Computed values

formula & system & method & remark & gas-phase electronic part of the Gibbs energy barrier at 25 °C [kJ/mol] & continuum solvation part of the Gibbs energy barrier at 25 °C [kJ/mol] & zero-point part of the Gibbs energy barrier at 25 °C [kJ/mol] & thermal enthalpy part of the Gibbs energy barrier at 25 °C [kJ/mol] & entropic (-TΔS) part of the Gibbs energy barrier at 25 °C [kJ/mol] \\
\hline
aqueous cleavage of the Si-C bond of Si(OH)3-CH2SiH3 (a cluster model of SiC or SiCO) by water (helped by NH3) & 3 further explicit waters, etchant at 1 mol/L, associative path & ωB97M-V/SMD//B3LYP-D4 & this method missed its lab check & 124.0 & -58.4 & 11.8 & -3.1 & 60.3 \\